In2GaAl2BAs6 (No. 1) (P1 order with 55% unlike pairs) was studied in r2SCAN, where its energy relative to the Cm order with 30% unlike pairs equals -0.255 meV/atom. CuPTe3 (P42/mnm) was studied in r2SCAN, where its theoretical band gap equals 0.0 eV.